low-density a-InGaZnO4 model with ρ = 5.24 g·cm⁻³, Zn atom (bonded to 4 O; 3.33 Å from the defect) at interstitial H (charge -1; as H on metal; nearest metals In at 1.8 Å, In at 2.9 Å, Zn at 3.3 Å, In at 3.4 Å and Zn at 3.5 Å) by r²SCAN (remark: not checked against measurements; a learned potential made the glass; usually not the lowest form at this charge; without the cell's charged background, about 0.2 eV higher per unit of positive charge; with the core hole its sign may differ) → initial-state Zn 1s binding-energy shift (relative to its element's mean in the defect-free film) 0.02 eV, initial-state Zn 1s binding-energy shift (relative to the same atom without the defect) -0.06 eV